Formula & Symmetry & Functional & Result \\
\hline
Ti$_3$Te$_2$ & I4/mmm & r²SCAN+rVV10 & shear modulus 33.3 GPa; Young's modulus 81.6 GPa; Poisson ratio 0.23; density 6.01 g/cm³; hydrostatic bulk modulus 40.6 GPa; universal anisotropy index 2.9 \\
Nb$_2$RuZn$_3$ & P6$_3$/mmc & r2SCAN meta-GGA & states at the Fermi level 0.73 per eV per atom \\
MgZrIn$_2$ & Cmmm & r2SCAN meta-GGA & interband ε2 (3 eV) 16; interband ε2 (5 eV) 8.4 \\
C5H6N2O4 & P-1 & r²SCAN+rVV10 & electrons per atom (filled shells, C 2p) 2.5; band centre from the valence band top (filled shells, C 2p) -5.20 eV; electrons per atom (filled shells, H 1s) 0.6; band centre from the valence band top (filled shells, H 1s) -7.27 eV; electrons per atom (filled shells, O 2p) 4.7; band centre from the valence band top (filled shells, O 2p) -3.40 eV \\
ordered Rb$_{0.8}$K$_{0.2}$Br & Immm & r²SCAN+rVV10 & distance to the next valence band 0.00 eV \\
Nd$_4$N$_2$Te$_3$ & Pnma & r²SCAN+rVV10 shifted to the HSE06 gap & refractive index at long wavelengths 2.86; electronic permittivity 8.20; refractive index at 589 nm 3.35; birefringence at long wavelengths 0.157; birefringence at 589 nm 0.504; onset of direct absorption at 1 per μm 1.90 eV \\
Pt$_9$Zn$_2$Sb & P4/mmm & r2SCAN meta-GGA & states at the Fermi level 0.59 per eV per atom \\
Sc$_8$P$_3$Te$_4$Se & R-3m & r2SCAN meta-GGA & field gradient Vzz (P) 0.16 ×10²¹ V/m²; field gradient's asymmetry (P) 0.69; field gradient Vzz (Se) -1.72 ×10²¹ V/m²; field gradient's asymmetry (Se) 0.00 \\